Relaxed structures from a DFT study of K on Hf's site in HfZrO4 (P-1)

They can include metastable forms and reference structures, such as a clean host or a free molecule. Learned potentials proposed many of the starting structures, and made any amorphous part.

A periodic cell (Hf11KO48Zr12, charge -3), relaxed in r2SCAN with forces of up to 0.18 eV/Å left:
72
Lattice="-6.0065 5.1987 -5.2178 -6.0416 -5.2094 -5.2139 -3.3502 0.0228 10.493" pbc="T T T"
O -8.494 -0.885 -6.938
Zr -10.24 0.224 -6.753
Hf -7.339 -2.406 -6.274
Hf -7.326 2.845 -6.277
O -9.064 1.78 -6.028
O -10.932 -1.265 -5.307
O -6.467 -4.052 -5.25
O -6.266 1.348 -5.077
O -11.363 1.302 -5.031
O -8.065 3.477 -4.386
O -8.111 -1.791 -4.338
Hf -9.833 -2.82 -4.121
Hf -9.797 2.403 -4.102
Zr -12.054 -0.212 -3.672
Zr -6.922 -0.227 -3.67
O -8.634 0.878 -3.412
O -10.474 -1.366 -2.705
O -5.305 3.83 -2.699
O -5.484 -1.178 -2.483
O -10.917 1.348 -2.475
O -5.837 1.401 -2.48
O -5.974 -3.956 -2.313
O -7.759 -0.927 -1.754
O -2.492 -0.839 -1.765
O -7.625 4.308 -1.779
O -12.753 -0.862 -1.737
Zr -9.384 0.219 -1.477
Zr -4.258 0.209 -1.495
Zr -14.502 0.277 -1.456
Hf -6.467 -2.387 -1.051
Hf -6.455 2.831 -1.066
O -8.227 -3.43 -0.789
O -8.164 1.733 -0.784
O -3.106 1.811 -0.831
O -10.045 -1.288 -0.086
O -4.871 -1.273 -0.02
O -10.478 1.27 0.149
O -5.385 1.267 0.137
O -12.295 -1.838 0.888
O -7.213 -1.753 0.867
O -7.162 3.421 0.866
Hf -8.956 -2.808 1.112
Hf -8.94 2.418 1.108
Zr -0.832 -0.158 1.52
Zr -11.181 -0.224 1.591
Zr -6.036 -0.209 1.566
O -7.826 -4.4 1.728
O -2.652 0.849 1.78
O -7.778 0.873 1.801
O -12.903 0.61 1.866
O -4.453 -1.356 2.543
O -9.544 -1.34 2.522
O -9.535 3.864 2.57
O -10.062 -3.787 2.722
O -4.942 1.363 2.745
O -10.075 1.391 2.78
O -6.741 -0.804 3.493
Zr -3.319 0.226 3.725
Zr -8.511 0.258 3.752
O -7.254 -3.445 4.173
Hf -5.594 -2.374 4.173
Hf -5.571 2.819 4.168
O -7.306 1.777 4.439
O -3.795 -1.244 5.112
O -9.325 -1.08 5.087
O -9.058 3.94 5.187
O -4.491 1.28 5.34
O -5.993 -1.722 6.023
K -8.057 -2.691 6.406
Hf -8.036 2.41 6.377
Zr -5.102 -0.195 6.776
O -6.91 0.828 7.04

A periodic cell (Hf11KO48Zr12, charge -1), relaxed in r2SCAN with forces of up to 0.28 eV/Å left:
72
Lattice="-6.0065 5.1987 -5.2178 -6.0416 -5.2094 -5.2139 -3.3502 0.0228 10.493" pbc="T T T"
O -8.62 -0.728 -7.166
Zr -10.373 0.171 -6.561
Hf -7.405 -2.364 -6.315
Hf -7.373 2.816 -6.279
O -9.132 1.769 -6.066
O -10.971 -1.269 -5.255
O -6.466 -4.001 -5.234
O -6.282 1.321 -5.087
O -11.388 1.292 -4.964
O -8.203 -1.678 -4.456
O -8.095 3.484 -4.391
Hf -9.845 -2.812 -4.1
Hf -9.805 2.418 -4.079
K -4.651 -2.685 -3.988
Zr -6.936 -0.232 -3.687
Zr -12.086 -0.217 -3.588
O -8.629 0.901 -3.399
O -10.501 -1.359 -2.685
O -5.242 3.904 -2.711
O -5.507 -1.142 -2.463
O -5.845 1.439 -2.485
O -10.898 1.384 -2.423
O -5.86 -3.967 -2.291
O -12.829 -0.992 -1.774
O -7.808 -1.016 -1.82
O -7.607 4.302 -1.817
O -2.503 -0.823 -1.729
Zr -9.355 0.217 -1.489
Zr -4.27 0.22 -1.472
Zr -14.523 0.195 -1.357
Hf -6.481 2.822 -1.059
Hf -6.461 -2.36 -1.024
O -3.142 1.864 -0.846
O -8.145 -3.504 -0.69
O -8.122 1.696 -0.743
O -10.057 -1.285 -0.087
O -4.888 -1.275 0
O -10.403 1.282 0.163
O -5.383 1.276 0.17
O -12.988 0.504 0.362
O -7.257 -1.674 0.829
O -7.208 3.496 0.841
O -12.301 -1.847 0.917
Hf -8.939 -2.822 1.153
Hf -8.913 2.423 1.161
Zr -11.125 -0.243 1.457
Zr -0.839 -0.164 1.504
Zr -6.035 -0.216 1.592
O -2.595 0.931 1.815
O -7.741 0.915 1.882
O -7.739 -4.246 1.965
O -9.604 -1.316 2.488
O -4.418 -1.315 2.554
O -9.528 3.888 2.607
O -10.057 -3.782 2.768
O -4.925 1.345 2.78
O -10.11 1.379 2.763
O -6.793 -0.97 3.5
Zr -3.278 0.256 3.736
Zr -8.526 0.244 3.772
Hf -5.405 -2.294 4.223
Hf -5.583 2.78 4.184
O -7.02 -3.657 4.511
O -7.282 1.694 4.503
O -3.768 -1.251 5.093
O -9.336 -1.13 5.074
O -9.121 3.889 5.205
O -4.452 1.282 5.377
O -5.914 -1.751 6.089
Hf -8.047 2.394 6.396
Zr -5.114 -0.159 6.833
O -6.919 0.821 7.071

A periodic cell (Hf11KO48Zr12, charge +1), relaxed in r2SCAN with forces of up to 0.36 eV/Å left:
72
Lattice="-6.0065 5.1987 -5.2178 -6.0416 -5.2094 -5.2139 -3.3502 0.0228 10.493" pbc="T T T"
O -10.758 0.85 -8.516
O -8.556 -0.831 -7.133
Zr -10.27 0.098 -6.579
Hf -7.328 2.823 -6.303
Hf -7.354 -2.37 -6.197
O -9.069 1.711 -6.079
O -6.525 -4.033 -5.271
O -10.998 -1.326 -5.276
O -11.367 1.272 -5.053
O -6.268 1.345 -5.089
O -8.227 -1.659 -4.452
O -8.091 3.517 -4.481
Hf -9.768 2.387 -4.157
Hf -9.854 -2.825 -4.124
Hf -4.728 2.397 -4.102
Zr -12.091 -0.264 -3.664
Zr -6.919 -0.235 -3.671
O -8.598 0.929 -3.376
O -10.502 -1.394 -2.702
O -5.366 3.752 -2.635
O -5.492 -1.232 -2.5
O -10.912 1.276 -2.542
O -5.872 1.338 -2.463
O -5.875 -4.01 -2.363
O -2.611 -0.949 -1.868
O -7.789 -1.002 -1.812
O -12.785 -0.934 -1.759
O -7.716 4.238 -1.83
Zr -9.369 0.173 -1.507
Zr -4.336 0.223 -1.453
Zr -14.457 0.273 -1.369
Hf -6.53 2.784 -1.067
Hf -6.439 -2.306 -1.02
O -3.104 1.787 -0.854
O -8.083 -3.523 -0.764
O -8.19 1.646 -0.704
O -10.019 -1.348 -0.082
O -4.881 -1.26 -0.032
O -10.537 1.214 0.155
O -5.406 1.275 0.16
O -7.222 -1.674 0.802
O -7.283 3.478 0.821
O -12.371 -1.687 0.862
Hf -8.864 -2.821 1.085
Hf -8.934 2.343 1.183
Zr -11.003 -0.328 1.536
Zr -0.817 -0.202 1.459
Zr -6.017 -0.199 1.586
O -2.589 0.933 1.808
O -7.746 -4.298 1.876
O -7.743 0.906 1.896
O -4.46 -1.381 2.476
O -9.518 -1.317 2.493
O -9.556 3.917 2.587
O -9.997 -3.702 2.763
O -4.933 1.337 2.762
O -10.107 1.361 2.761
O -6.795 -0.953 3.482
Zr -3.281 0.285 3.656
Zr -8.484 0.248 3.794
Hf -5.591 -2.529 3.941
Hf -5.585 2.804 4.169
O -7.151 -3.575 4.451
O -7.252 1.707 4.515
O -3.864 -1.457 4.995
O -9.277 -1.127 5.132
O -9.055 3.92 5.192
O -4.385 1.229 5.368
O -5.18 -1.442 5.691
K -7.378 -2.178 6.463
O -6.946 0.817 7.043
Zr -5.077 0.126 7.073

A periodic cell (Hf11KO48Zr12, charge -2, atomic moments summing to 0.9 μB), relaxed in r2SCAN with forces of up to 0.18 eV/Å left:
72
Lattice="-6.0065 5.1987 -5.2178 -6.0416 -5.2094 -5.2139 -3.3502 0.0228 10.493" pbc="T T T"
O -8.522 -0.928 -6.96
Zr -10.249 0.22 -6.761
Hf -7.322 2.847 -6.278
Hf -7.335 -2.392 -6.242
O -9.046 1.758 -6.024
O -10.96 -1.279 -5.311
O -6.422 -4.025 -5.225
O -6.273 1.356 -5.076
O -11.359 1.298 -5.048
O -8.139 -1.756 -4.356
O -8.076 3.513 -4.414
Hf -9.849 -2.808 -4.13
Hf -9.78 2.401 -4.132
Zr -12.071 -0.223 -3.693
Zr -6.927 -0.221 -3.668
O -8.617 0.909 -3.387
O -10.489 -1.363 -2.713
O -5.334 3.845 -2.703
O -5.493 -1.172 -2.49
O -10.922 1.328 -2.512
O -5.83 1.41 -2.473
O -5.96 -3.942 -2.336
O -7.769 -0.948 -1.764
O -2.53 -0.865 -1.796
O -7.681 4.294 -1.778
O -12.761 -0.873 -1.747
Zr -9.384 0.2 -1.48
Zr -4.287 0.214 -1.478
Zr -14.484 0.27 -1.434
Hf -6.458 -2.392 -1.063
Hf -6.486 2.834 -1.065
O -8.217 -3.445 -0.781
O -8.178 1.719 -0.763
O -3.088 1.776 -0.813
O -10.045 -1.314 -0.088
O -4.879 -1.268 -0.031
O -10.479 1.231 0.127
O -5.402 1.274 0.142
O -7.227 3.447 0.849
O -12.315 -1.833 0.88
O -7.211 -1.744 0.857
Hf -8.939 -2.791 1.109
Hf -8.965 2.379 1.131
Zr -0.832 -0.136 1.518
Zr -11.183 -0.246 1.591
Zr -6.035 -0.208 1.562
O -7.826 -4.379 1.754
O -7.771 0.878 1.82
O -2.649 0.886 1.808
O -12.877 0.64 1.881
O -4.448 -1.362 2.518
O -9.54 -1.347 2.535
O -9.539 3.883 2.583
O -10.065 -3.785 2.745
O -4.948 1.361 2.749
O -10.069 1.385 2.781
O -6.739 -0.838 3.5
Zr -3.329 0.258 3.705
Zr -8.506 0.253 3.762
Hf -5.569 -2.434 4.058
O -7.227 -3.456 4.203
Hf -5.581 2.82 4.166
O -7.303 1.761 4.452
O -3.918 -1.293 5.122
O -9.314 -1.078 5.107
O -9.056 3.943 5.19
O -4.48 1.274 5.351
O -5.767 -1.772 6.013
K -7.933 -2.613 6.412
Hf -8.058 2.419 6.376
Zr -5.079 -0.069 6.879
O -6.916 0.81 7.03

A periodic cell (Hf11KO48Zr12, atomic moments summing to 0.9 μB), relaxed in r2SCAN with forces of up to 0.73 eV/Å left:
72
Lattice="-6.0065 5.1987 -5.2178 -6.0416 -5.2094 -5.2139 -3.3502 0.0228 10.493" pbc="T T T"
O -8.607 -0.749 -7.174
Zr -10.369 0.159 -6.563
Hf -7.403 -2.374 -6.305
Hf -7.393 2.799 -6.284
O -9.128 1.749 -6.069
O -6.421 -4.004 -5.266
O -10.971 -1.281 -5.263
O -6.268 1.323 -5.082
O -11.378 1.285 -4.962
O -8.205 -1.67 -4.468
O -8.101 3.488 -4.412
Hf -9.844 -2.814 -4.104
Hf -9.804 2.416 -4.082
K -4.674 -2.672 -3.979
Zr -6.944 -0.226 -3.687
Zr -12.081 -0.216 -3.588
O -8.632 0.91 -3.385
O -10.514 -1.353 -2.685
O -5.233 3.92 -2.734
O -5.512 -1.128 -2.465
O -5.838 1.45 -2.489
O -10.912 1.377 -2.402
O -5.844 -3.969 -2.298
O -12.86 -0.983 -1.774
O -7.818 -1.04 -1.835
O -2.518 -0.845 -1.767
O -7.611 4.285 -1.84
Zr -9.345 0.208 -1.487
Zr -4.268 0.225 -1.475
Zr -14.632 0.146 -1.445
Hf -6.479 2.819 -1.066
Hf -6.453 -2.36 -1.029
O -3.125 1.844 -0.832
O -8.115 -3.539 -0.671
O -8.112 1.684 -0.731
O -12.955 1.378 -0.636
O -10.034 -1.297 -0.079
O -4.882 -1.28 -0.007
O -10.395 1.273 0.183
O -5.38 1.27 0.166
O -12.99 0.508 0.436
O -7.258 -1.663 0.809
O -7.215 3.514 0.832
O -12.317 -1.753 0.873
Hf -8.921 -2.836 1.137
Hf -8.887 2.407 1.159
Zr -11.007 -0.26 1.524
Zr -0.84 -0.172 1.5
Zr -6.027 -0.224 1.585
O -2.569 0.948 1.817
O -7.723 0.912 1.899
O -7.716 -4.212 2.01
O -9.562 -1.339 2.508
O -4.404 -1.312 2.547
O -9.557 3.877 2.574
O -10.084 -3.796 2.735
O -4.916 1.347 2.772
O -10.086 1.36 2.778
O -6.79 -1.015 3.497
Zr -3.267 0.264 3.721
Zr -8.486 0.242 3.795
Hf -5.352 -2.282 4.207
Hf -5.574 2.796 4.165
O -7.257 1.695 4.516
O -3.773 -1.25 5.088
O -9.331 -1.13 5.082
O -9.135 3.886 5.178
O -4.453 1.289 5.358
O -5.956 -1.751 6.037
Hf -8.059 2.409 6.391
Zr -5.15 -0.161 6.795
O -6.908 0.862 7.067

A periodic cell (Hf11KO48Zr12, charge +1), relaxed in r2SCAN with forces of up to 0.42 eV/Å left:
72
Lattice="-6.0065 5.1987 -5.2178 -6.0416 -5.2094 -5.2139 -3.3502 0.0228 10.493" pbc="T T T"
O -8.622 -0.758 -7.197
Zr -10.369 0.156 -6.593
Hf -7.408 -2.357 -6.323
Hf -7.309 2.736 -6.305
O -9.073 1.704 -6.03
O -6.447 -3.994 -5.264
O -11.011 -1.284 -5.291
O -6.261 1.311 -5.116
O -11.376 1.299 -5.013
O -8.238 -1.659 -4.512
O -8.081 3.518 -4.459
Hf -9.748 2.405 -4.152
Hf -9.854 -2.811 -4.131
Zr -6.948 -0.249 -3.723
Zr -12.098 -0.218 -3.638
O -8.589 0.923 -3.389
O -10.504 -1.366 -2.725
O -5.282 3.894 -2.722
O -5.516 -1.15 -2.504
O -10.877 1.345 -2.5
O -5.856 1.442 -2.504
O -5.809 -3.949 -2.358
O -12.801 -0.969 -1.802
O -7.807 -1.033 -1.85
O -7.681 4.295 -1.842
O -2.469 -0.764 -1.701
Zr -9.333 0.187 -1.516
Zr -4.409 0.276 -1.488
Zr -14.487 0.182 -1.356
Hf -6.437 -2.386 -1.065
Hf -6.531 2.851 -1.089
O -3.127 1.787 -0.866
O -8.121 -3.522 -0.712
O -8.207 1.74 -0.749
O -10.042 -1.259 -0.103
O -4.87 -1.247 -0.045
O -5.435 1.296 0.144
O -10.497 1.348 0.177
O -12.986 0.502 0.354
O -7.22 -1.665 0.802
O -7.306 3.568 0.776
O -12.289 -1.863 0.895
Hf -8.882 -2.783 1.122
Hf -8.923 2.404 1.173
Zr -11.116 -0.26 1.446
Zr -0.835 -0.143 1.478
Zr -6.018 -0.208 1.567
O -2.596 0.964 1.835
O -7.72 0.907 1.859
O -7.716 -4.201 1.98
O -9.585 -1.335 2.483
O -4.388 -1.343 2.523
O -9.467 3.927 2.605
O -10.078 -3.794 2.724
O -10.048 1.338 2.746
O -4.931 1.329 2.76
O -6.763 -1.021 3.553
Zr -3.3 0.275 3.713
Zr -8.493 0.216 3.761
Hf -5.372 -2.412 4.024
Hf -5.58 2.795 4.153
O -6.989 -3.623 4.539
O -7.269 1.698 4.469
O -9.335 -1.142 5.063
O -4.201 -1.248 5.233
O -9.088 3.876 5.192
O -4.408 1.324 5.344
Hf -8.035 2.401 6.363
K -7.876 -2.57 6.452
Zr -5.017 0.006 6.846
O -6.919 0.736 7.004
O -5.935 -1.762 7.699

A periodic cell (Hf11KO48Zr12, charge +1), relaxed in r2SCAN with forces of up to 0.29 eV/Å left:
72
Lattice="-6.0065 5.1987 -5.2178 -6.0416 -5.2094 -5.2139 -3.3502 0.0228 10.493" pbc="T T T"
O -8.626 -0.78 -7.17
Zr -10.364 0.124 -6.559
Hf -7.384 -2.374 -6.293
Hf -7.333 2.783 -6.291
O -9.087 1.713 -6.069
O -11.011 -1.33 -5.279
O -6.425 -3.983 -5.217
O -6.256 1.297 -5.062
O -11.354 1.257 -4.975
O -8.258 -1.657 -4.511
O -8.107 3.551 -4.484
Hf -9.854 -2.832 -4.113
Hf -9.734 2.376 -4.135
Zr -6.919 -0.287 -3.708
Zr -12.101 -0.248 -3.614
O -8.553 0.926 -3.36
O -10.509 -1.397 -2.706
O -5.293 3.916 -2.714
O -5.504 -1.16 -2.478
O -10.863 1.313 -2.463
O -5.736 1.427 -2.464
O -5.801 -3.959 -2.325
O -2.575 -1.014 -1.973
O -7.821 -1.101 -1.866
O -12.775 -0.932 -1.752
O -7.68 4.238 -1.818
Zr -9.319 0.148 -1.499
Zr -4.29 0.157 -1.428
Zr -14.453 0.226 -1.306
Hf -6.505 2.791 -1.071
Hf -6.446 -2.407 -1.047
O -3.099 1.745 -0.872
O -8.093 -3.581 -0.662
O -8.152 1.648 -0.695
O -10.03 -1.281 -0.071
O -4.869 -1.308 -0.018
O -5.389 1.241 0.184
O -10.483 1.32 0.202
O -12.991 0.503 0.408
O -7.236 -1.67 0.787
O -7.285 3.514 0.819
O -12.292 -1.869 0.933
Hf -8.884 -2.8 1.153
Hf -8.884 2.327 1.21
Zr -11.088 -0.282 1.497
Zr -0.84 -0.108 1.512
Zr -6.01 -0.249 1.59
O -7.718 0.851 1.927
O -2.587 0.965 1.88
O -7.703 -4.207 2.027
O -9.576 -1.354 2.53
O -4.368 -1.374 2.536
O -9.487 3.861 2.619
O -10.066 -3.825 2.765
O -10.083 1.336 2.782
O -4.933 1.296 2.807
O -6.761 -1.096 3.488
Zr -3.293 0.246 3.751
Zr -8.422 0.18 3.87
Hf -5.358 -2.437 4.043
Hf -5.577 2.776 4.185
O -7.333 1.818 4.447
O -7.017 -3.56 4.651
O -9.312 -1.199 5.12
O -4.135 -1.303 5.244
O -9.113 3.906 5.206
O -4.387 1.309 5.381
O -6.797 -0.275 5.914
Hf -8.098 2.493 6.358
K -7.502 -2.577 6.786
Zr -4.92 -0.106 6.872
O -6.89 0.78 6.964

A periodic cell (Hf11KO48Zr12, charge -1), relaxed in r2SCAN with forces of up to 0.23 eV/Å left:
72
Lattice="-6.0065 5.1987 -5.2178 -6.0416 -5.2094 -5.2139 -3.3502 0.0228 10.493" pbc="T T T"
O -8.527 -0.969 -6.956
Zr -10.236 0.191 -6.763
Hf -7.3 2.802 -6.295
Hf -7.324 -2.421 -6.246
O -9.014 1.712 -6.019
O -10.962 -1.324 -5.324
O -6.371 -4.012 -5.213
O -11.336 1.265 -5.055
O -6.242 1.335 -5.052
O -8.07 3.527 -4.466
O -8.152 -1.786 -4.365
Hf -9.735 2.369 -4.152
Hf -9.847 -2.836 -4.129
Zr -12.059 -0.25 -3.698
Zr -6.916 -0.259 -3.678
O -8.577 0.902 -3.37
O -10.476 -1.39 -2.719
O -5.36 3.864 -2.713
O -5.484 -1.183 -2.491
O -10.891 1.305 -2.53
O -5.74 1.403 -2.468
O -5.936 -3.942 -2.351
O -2.559 -1.008 -1.967
O -7.764 -0.979 -1.77
O -7.692 4.264 -1.762
O -12.71 -0.847 -1.732
Zr -9.358 0.161 -1.479
Zr -4.284 0.146 -1.437
Zr -14.421 0.29 -1.411
Hf -6.453 -2.426 -1.066
Hf -6.477 2.807 -1.076
O -8.192 -3.483 -0.775
O -3.064 1.692 -0.84
O -8.192 1.699 -0.746
O -10.023 -1.293 -0.065
O -4.852 -1.305 -0.028
O -5.396 1.236 0.151
O -10.531 1.282 0.164
O -7.181 -1.767 0.85
O -7.229 3.43 0.847
O -12.292 -1.866 0.907
Hf -8.911 -2.79 1.117
Hf -8.916 2.317 1.161
Zr -0.843 -0.101 1.518
Zr -11.152 -0.272 1.632
Zr -6.01 -0.244 1.573
O -7.807 -4.386 1.778
O -7.746 0.82 1.845
O -2.656 0.865 1.831
O -12.853 0.616 1.887
O -4.388 -1.395 2.522
O -9.513 -1.393 2.568
O -9.493 3.83 2.575
O -10.063 -3.84 2.742
O -10.03 1.332 2.806
O -4.946 1.331 2.771
O -6.687 -0.918 3.493
Zr -3.338 0.222 3.735
Zr -8.409 0.201 3.841
Hf -5.48 -2.504 4.008
Hf -5.563 2.808 4.176
O -7.165 -3.452 4.258
O -7.335 1.86 4.404
O -9.33 -1.122 5.121
O -4.191 -1.332 5.234
O -9.056 3.955 5.178
O -4.425 1.289 5.36
O -6.819 -0.238 5.928
Hf -8.093 2.518 6.339
K -7.751 -2.556 6.447
Zr -4.929 -0.135 6.846
O -6.875 0.815 6.979

A periodic cell (Hf23KO96Zr24, charge -3), relaxed in r2SCAN:
144
Lattice="4.2063 -10.4216 -5.2528 -4.2767 -10.3946 5.2606 -6.9153 -0.0147 -10.4522" pbc="T T T"
Zr -3.553 -10.593 -14.183
O -2.645 -9.192 -12.801
O -4.369 -11.339 -12.26
O -4.459 -6.174 -12.262
Zr -0.91 -10.206 -12.027
Hf -3.162 -12.808 -11.558
Hf -3.147 -7.614 -11.545
O -4.885 -13.875 -11.253
O -4.896 -8.686 -11.242
O -6.727 -11.667 -10.552
O -1.579 -11.706 -10.582
O -6.63 -1.32 -10.55
O -6.728 -6.493 -10.545
O -2.027 -9.129 -10.3
O -3.896 -12.153 -9.645
O -3.897 -6.956 -9.644
Hf -5.62 -8.037 -9.358
Hf -0.47 -8.033 -9.378
Hf -5.588 -2.834 -9.361
K -5.66 -18.338 -9.322
Hf -5.629 -13.223 -9.345
Zr -2.699 -15.831 -8.951
Zr -7.886 -15.84 -8.901
Zr -7.859 -10.63 -8.917
Zr -2.693 -10.633 -8.948
Zr -2.678 -5.453 -8.938
Zr -7.84 -5.434 -8.907
O -4.479 -14.762 -8.662
O 0.693 -9.565 -8.695
O -4.413 -9.532 -8.659
O -4.423 -4.371 -8.67
O -1.11 -11.76 -7.97
O -6.24 -11.745 -7.95
O -6.255 -6.572 -7.948
O -1.085 -6.582 -7.949
O -6.237 -1.407 -7.933
O -6.446 -16.784 -7.72
O -6.778 -14.199 -7.712
O -1.596 -14.228 -7.714
O -6.705 -9.075 -7.747
O -1.598 -9.06 -7.713
O -6.732 -3.871 -7.711
O -3.445 -16.47 -7.008
O -8.57 -11.308 -7.008
O -3.41 -11.279 -7.016
O 1.711 -11.274 -7.035
O -3.371 -6.08 -7.02
O -8.558 -6.041 -6.99
Zr -0.021 -10.187 -6.752
Zr -5.207 -15.411 -6.734
Zr -5.158 -10.192 -6.74
Zr -5.127 -4.99 -6.737
Hf -2.291 -17.997 -6.336
Hf -7.404 -12.792 -6.292
Hf -2.262 -12.795 -6.309
O -9.05 -8.688 -6.296
Hf -7.402 -7.6 -6.308
Hf -2.232 -7.604 -6.303
O 1.102 -8.628 -6.077
O -4.011 -19.058 -6.046
O -9.122 -13.892 -6.008
O -3.977 -13.851 -6.032
O -3.939 -8.681 -6.032
O -3.93 -3.474 -6.022
O -0.717 -16.891 -5.356
O -5.596 -6.459 -5.367
O -5.818 -16.907 -5.261
O -5.813 -11.707 -5.339
O -0.689 -11.684 -5.342
O -0.675 -6.478 -5.338
O -6.295 -14.36 -5.1
O -1.162 -14.331 -5.105
O -6.263 -9.15 -5.126
O -1.165 -9.142 -5.101
O -6.266 -3.911 -5.103
O -1.125 -3.937 -5.106
O -7.802 -6.927 -4.461
O -3.017 -17.364 -4.42
O -8.095 -12.245 -4.365
O -3.005 -12.154 -4.4
O 2.129 -12.134 -4.435
O -2.964 -6.976 -4.387
O 2.104 -6.968 -4.42
O -2.951 -1.775 -4.381
Hf -4.737 -8.001 -4.15
Hf -4.737 -13.225 -4.139
Hf 0.415 -13.206 -4.147
Hf 0.41 -8.025 -4.14
Hf -4.693 -2.805 -4.131
Zr -1.833 -15.843 -3.705
Zr -6.964 -10.641 -3.663
Zr -1.828 -10.625 -3.697
Zr -1.807 -5.429 -3.7
O 1.552 -14.734 -3.461
O 1.557 -9.553 -3.452
O -3.569 -14.738 -3.431
O -8.68 -9.811 -3.372
O -3.56 -9.542 -3.433
O -3.54 -4.342 -3.428
O -0.257 -16.965 -2.761
O -5.328 -11.784 -2.697
O -0.248 -11.768 -2.726
O -0.251 -6.568 -2.727
O -5.328 -6.546 -2.699
O -0.776 -19.434 -2.569
O -5.869 -14.264 -2.476
O -0.753 -14.247 -2.488
O -0.736 -9.052 -2.487
O -5.86 -9.037 -2.499
O -0.726 -3.837 -2.49
O -2.583 -16.49 -1.809
O -2.538 -11.259 -1.765
O -2.516 -6.047 -1.758
O -7.606 -11.291 -1.679
Zr -4.279 -15.394 -1.501
Zr 0.818 -15.367 -1.509
Zr -4.284 -10.175 -1.516
Zr 0.869 -10.187 -1.524
Zr -4.249 -4.963 -1.492
Zr 0.854 -4.987 -1.51
Hf -1.385 -18.008 -1.069
Hf -1.37 -12.788 -1.063
Hf -1.364 -7.591 -1.074
Hf -1.32 -2.358 -1.064
Hf -6.478 -12.804 -1.046
O -3.097 -13.861 -0.794
O -3.103 -8.63 -0.831
O -3.056 -3.43 -0.801
O -0.032 -16.703 -0.196
O -4.921 -11.677 -0.08
O -0.514 -19.658 -0.042
O -5.416 -9.124 0.101
O -0.296 -9.115 0.122
O -0.261 -3.923 0.131
O -0.294 -14.246 0.151
O -2.123 -12.158 0.829
O -2.115 -6.955 0.839
Hf -3.847 -13.208 1.122
Hf -3.844 -8.018 1.094
Zr -6.05 -10.614 1.545
O -2.723 -9.6 1.711
O -2.701 -14.723 1.824
O -4.485 -11.755 2.534
Zr -3.393 -10.13 3.735
